1. GaRhMnNb (No. 216): DFT (r2SCAN) avg. Bader vol. (Nb) 14.1 Å³, avg. Bader vol. (Mn) 12.4 Å³, avg. Bader vol. (Rh) 18.5 Å³, avg. Bader vol. (Ga) 14.2 Å³
2. C7H4FeN3O2S2 (P-1): r²SCAN+rVV10 elastic constant C44 4.4 GPa, elastic constant C55 5.0 GPa, elastic constant C66 3.4 GPa, elastic constant C14 -1.4 GPa, elastic constant C15 1.2 GPa, elastic constant C16 -2.2 GPa